| Compound | Space group | Method | Resistivity at 300 K [μΩ cm] |
|---|---|---|---|
| ZrTi2PdO | I4/mcm | DFT (PBEsol) | 55.7 |